Simulation summary

Al4BGaP6 (P3m1) / r²SCAN / formation energy: -0.5 eV per atom
Sn4Zn4Te3Se5 (Cmm2), Cmm2 order with 25% unlike pairs / r2SCAN+rVV10 / formation energy: -0.4 eV per atom
CSi (P3m1) / WC / formation energy: -0.3 eV per atom; vs experiment: CSi (phase not stated): formation enthalpy = -15 kcal/mol, or -0.325 eV/atom (298 K)
AgIn6Sb (P4/mmm) / BLYP (remark: doubtful: it includes the strain energy of another functional's geometry) / formation energy: 0.1 eV per atom
Sc2CoCGe (C2/m) / LDA (remark: doubtful: it includes the strain energy of another functional's geometry) / formation energy: -0.6 eV per atom
Co4Ge3Nb (I4/mmm) / HSE (remark: doubtful: it relaxed to a cell whose proportions differ from the given one's by over 8%) / formation energy: -0.1 eV per atom
NbRu2RhAl2 (P4mm) / LDA (remark: doubtful: it includes the strain energy of another functional's geometry) / formation energy: -0.6 eV per atom
FeIrNb4Ta2 (Pm) / GGA-PBEsol / formation energy: -0.2 eV per atom
Ba2GaIn3O8 (P3) / PBEsol+D3 (remark: doubtful: it includes the strain energy of another functional's geometry) / formation energy: -1.9 eV per atom
Mo4S6SeTe (Pm) / r2SCAN+rVV10 (remark: doubtful: it includes the strain energy of another functional's geometry) / formation energy: -0.9 eV per atom
CaPPt (Pmc2_1) / vdW-DF-cx (remark: doubtful: it includes the strain energy of another functional's geometry) / formation energy: -1.2 eV per atom
CaMgRb2Sb2 (P-4m2) / MS2 (remark: doubtful: it includes the strain energy of another functional's geometry) / formation energy: -0.7 eV per atom
GaRhV6 (Pm-3) / LDA (remark: doubtful: it includes the strain energy of another functional's geometry) / formation energy: -0.3 eV per atom
BiCsCuTl (R3m) / MACE-MPA-0 (machine-learned potential) / formation energy: -0.1 eV per atom
V4Pd3Pt (Fmm2) / SOGGA / formation energy: -0.3 eV per atom
In2Sb7 (P-31m) / vdW-DF2 / formation energy: 0.2 eV per atom
Au2BiP (I-42d) / SCAN+rVV10 (remark: doubtful: it includes the strain energy of another functional's geometry) / formation energy: 0.0 eV per atom
NbWZr (Imma) / GGA-PBEsol / formation energy: 0.0 eV per atom
CCo6Hf2 (Fm-3m) / PET-OMat-S (machine-learned potential) / formation energy: -0.4 eV per atom
ClSV (C2/m) / r²SCAN (remark: doubtful: it includes the strain energy of another functional's geometry) / formation energy: -1.3 eV per atom
Ba6CdAu (I4/mmm) / WC (remark: doubtful: it includes the strain energy of another functional's geometry) / formation energy: -0.1 eV per atom
As2Ga3P (P-3m1) / HSE / formation energy: 0.0 eV per atom
Cr3Te4 (R-3) / GGA-PBEsol / formation energy: -0.2 eV per atom
CdMg4S6Zn (P2/m) / BLYP / formation energy: -1.2 eV per atom